Calculated properties

Calculations on EuSrO2 (space group Pm) with PBE yield a mean atomic volume of 16.9 Å^3/atom.

With PBEsol, we obtain for tetragonal SrMnPb2 (space group I4/mmm) (remark: not the ground state) a magnetic moment per atom of 0.93 μB per atom.

With LDA (VWN), we obtain for Cd6S5Se (space group P3m1) a calculated band gap of 0.54 eV.

With PBE, we obtain for HfZr2N3 (space group P2/m) a ρ_calc of 9.303 g/cc, an avg. NN distance rNN of 2.273 Å, a lattice constant a of 5.606 Å, a b of 3.234 Å, a lattice constant c of 7.933 Å and a lattice parameter β (conventional cell) of 90.01 °.

Calculations on orthorhombic ordered In0.5Ga0.5Se (space group I222) ((001) biaxial strain, ε = +1%) with PBE yield a maximum first-shell bond length around indium of 3.485 Å and a strain along the (001) plane normal of -0.768 %.

Calculations on HfTa2C3 (space group Cmcm) with LDA (remark: doubtful: it includes the strain energy of another functional's geometry) yield an energy relative to the ordered I4/mmm structure of -7.827 meV per atom.

With LDA, we obtain for cubic CoGa4 (space group Im-3m) a mean atomic volume of 16.0 Å^3/atom.

Calculations on HgZnSe2 (space group P-3m1) with PBEsol+D3(BJ) (remark: without LO-TO splitting) yield an ω_max(Γ) of 223 cm^-1.

Calculations on HfNiSi (space group F-43m) (-1.5% biaxial strain in the (001) plane) with SevenNet-0 (machine-learned potential) yield a mean atomic volume of 16.1 Å^3/atom.

Calculations on rhombohedral PtAu2CdZn4 (space group R-3m) with PBE yield a calculated band gap of 0.00 eV.

With PBE, we obtain for tetragonal ordered Ge0.5Si2.5N4 (space group I-4) a lowest optical-branch frequency at the BZ center (negative for an imaginary mode) of 219.7 cm^-1.

Calculations on tetragonal NaLaTi2Se6 (space group P4/mmm) with MACE-MPA-0 (machine-learned potential) yield a mean atomic volume of 25.0 Å^3/atom.

Calculations on trigonal ordered Si1.5Ge0.5C (space group P3m1) with WC (remark: doubtful: it includes the strain energy of another functional's geometry) yield an enthalpy of formation of 0.18 eV atom⁻¹.

With WC, we obtain for orthorhombic MgMnSSe (space group Pmm2) (remark: not the ground state) a maximum local spin moment of 4.281 Bohr magnetons.

Calculations on GaAl3O6 (space group Cm) (+3.6% shear strain between [100] and [010]) with PBEsol yield an avg. NN distance rNN of 1.817 Å, a minimum first-shell coordination distance d_min of Al of 1.775 Å and a maximum first-shell bond length around aluminum of 2.033 Å.

Calculations on orthorhombic W2MoO9 (space group Cmmm) ((010) biaxial strain, ε = -3%) with PBEsol (remark: doubtful) yield an E(ε) − E(0) of 45.73 meV per atom.

With PW91, we obtain for orthorhombic ordered Al0.5Ga0.5As (space group Ima2) (remark: doubtful: it includes the strain energy of another functional's geometry) an energy relative to the ordered P-4m2 structure of -0.443 meV per atom.

With SCAN, we obtain for trigonal ordered Ge0.75Sn0.25 (space group P3m1) a mean atomic volume of 25.8 Å^3/atom.

Calculations on tetragonal ordered Hf0.5Zr0.5N (space group P4/mmm) with PBEsol yield a N(E) within ~0.2 eV of EF of 0.307 states/eV per atom, an average vF of 10.13 10⁵ m/s, a G_Hill of 165.9 GPa, a Young's modulus (Voigt–Reuss–Hill average) of 415.7 GPa, a C11 of 493.0 GPa and a C12 of 229.7 GPa.

With PBEsol, we obtain for a sheet of Mo2S3Se (+1% biaxial strain in its plane) (remark: doubtful) an ionization potential of 5.60 eV.

With PBE+U, we obtain for trigonal ordered Hg0.5Zn0.5S (space group P3m1) ((0001) plane strained biaxially by -3.6%, remaining dimensions unchanged) an E(ε) − E(0) of 26.40 meV per atom and a mean biaxial stress (tension positive) of -5.153 GPa.

Calculations on orthorhombic Co3NiSi8 (space group Pmmm) (uniaxially strained by +2% along [001]) with LDA yield a N(E) within ~0.4 eV of EF of 0.285 states/eV per atom.

With PBEsol, we obtain for SnGe (space group Imm2) a lattice constant a of 4.318 Å, a b of 4.324 Å, a lattice constant c of 30.65 Å, a ρ_calc of 5.553 g/cc, an avg. NN distance rNN of 2.611 Å and a minimum first-shell coordination distance d_min of Ge of 2.534 Å.

Calculations on rhombohedral KO3Br (space group R3m) ((0001) biaxial strain, ε = -3%) with PBE yield a lattice constant a of 5.867 Å, a lattice constant c of 9.090 Å, a ρ_calc of 3.070 g/cc, an avg. NN distance rNN of 1.924 Å, a minimum first-shell coordination distance d_min of Br of 1.690 Å and a maximum first-shell bond length around bromine of 1.690 Å. Experimentally, unstrained KO3Br (KO3Br type, R3m) has a = 6.015, c = 8.142 Å. Experimentally, unstrained KO3Br (R3m) has a density of 3.27 g/cm³.